Computed values

PBEsol gives Ge impurity in the Σ5 (001) twist GB of bcc Mo (1 solute atom per 0.99 nm²) (remark: the same calculation in r2SCAN missed its lab check) a segregation energy at the preferred site with respect to the substitutional position in bulk Mo (negative = exothermic) of -0.80 eV.

r²SCAN predicts that interfacial Mn at coincident Mo(001)/TiN(001) (substituting on the most open Mo site, one solute atom per 0.79 nm², matched at 8:9 surface cells, rotated by 45°, TiN strained by -0.7% and -0.7%) (remark: not checked against measurements; an idealized interface, with no sites tried inside the TiN) has a segregation energy from substitutional solution in bulk molybdenum (negative when the solute is bound) of -0.04 eV.

r²SCAN gives Cl at the Mo(110)/Si-terminated 3C-SiC(111) coincidence interface (substituting for Mo 1.5 Å from the interface plane, one solute atom per 0.84 nm², matched at 6:5 surface cells, rotated by 19.5°, SiC strained by 2.3% and 0.2%) (remark: not checked against measurements; an idealized interface, with no sites tried inside the SiC) a segregation energy from substitutional solution in bulk molybdenum (negative when the solute is bound) of -2.19 eV.

r²SCAN gives Nb at the Mo(110)/α-quartz SiO2(0001) coincidence interface with O-terminated SiO2 (substituting on the most open Mo site, one solute atom per 1.19 nm², matched at 17:6 surface cells, rotated by 4.7°, SiO2 strained by -0.9% and -4.3%) (remark: not checked against measurements; an idealized interface, with no sites tried inside the SiO2; the partner has distorted) a segregation energy from substitutional solution in bulk molybdenum (negative when the solute is bound) of -0.06 eV.

r²SCAN gives interfacial Si in the Mo(110)/Ta-TaN(0001) coincidence interface (Ta-terminated TaN, WC structure type) (areal solute density 1/1.05 nm⁻², commensurate 15:14 surface cells, θ = 0.4°, ε(TaN) = 1.4%, -0.7%) (remark: not checked against measurements; an idealized interface, with no sites tried inside the TaN) a segregation energy at the preferred site with respect to the substitutional position in bulk Mo (negative = exothermic) of -0.39 eV.

r²SCAN predicts that P at the coincidence interface of Mo(110) with β-Si3N4(0001) (substituting for Mo 1.0 Å from the interface plane, one solute atom per 1.05 nm², matched at 15:2 surface cells, rotated by 19.5°, Si3N4 strained by 3.6% and 1.5%) (remark: not checked against measurements; an idealized interface, with no sites tried inside the Si3N4) has a segregation energy from substitutional solution in bulk molybdenum (negative when the solute is bound) of -0.43 eV.

RPBE gives silver at the coincidence-lattice interface of molybdenum (110) with the aluminum-terminated (0001) face of α-phase Al2O3 (areal solute density 1/0.77 nm⁻², commensurate 11:4 surface cells, θ = 7.1°, ε(Al2O3) = 2.4%, -3.9%) (remark: not checked against measurements; an idealized interface, with no sites tried inside the Al2O3; the cell's two interfaces act on each other across the thin layer) a segregation energy at the preferred site with respect to the substitutional position in bulk Mo (negative = exothermic) of -1.30 eV.